DFT results

crystal	symmetry	theory	theoretical energy by which the lowest direct gap exceeds the band gap with the DD-RSH-CAM functional [eV]
InI	Cmcm	DD-RSH-CAM with spin-orbit coupling	0.19